Simulation summary

[HSE06+D3] palladium dioxide (PdO2) (R-3m, rhombohedral), lattice fixed to that of NiO2: calculated smallest direct gap = 3.103 eV
[HSE06+D3(BJ)] germanium telluride (GeTe) (Cmcm, orthorhombic): lowest optical phonon at the zone centre (negative if imaginary) = -25.18 cm⁻¹